Calculated properties

monoclinic ordered Sn0.125Ge0.8125Si0.0625 (Cm, #8), neutral Sn_i, 32-atom cell by DFT-r2SCAN (remark: doubtful: a label or description may not fit the structure that was computed) → maximum atomic displacement in the host lattice 2.365 Å